- uncovered W(110) vs. NH2/NH-terminated amorphous Si3N4 (4.3 and 4.3 per nm² respectively), initial uptake of bis(ethylbenzene)molybdenum after the inhibitor acetylacetone (enol) (100 Pa; a layer with a one-molecule gap in each cell wherever it stays), at 10 Pa precursor: transition-state theory on r2SCAN+rVV10 (no better than guessing on published processes) (remark: this method missed its lab check on sticking probabilities; first steps on ideal surfaces, not a film's selectivity; one patch of a glass that a learned potential made; the slab has a lower form; this approach missed its lab check on selectivity; uptake on Si3N4 is rough) log10 of the ratio of the uptake rate on W(110) to that on Si3N4 at 150 °C 18.2, log10 of the ratio of the uptake rate on W(110) to that on Si3N4 at 250 °C 16.1, log10 of the ratio of the uptake rate on W(110) to that on Si3N4 at 350 °C 14.6